First-principles data

TiGaF6 (R-3), neutral Ga monovacancy (V_Ga), 32-atom cell, μ_i = μ_i(pure element) by PET-OMat-S (machine-learned potential) → formation energy 0.26 eV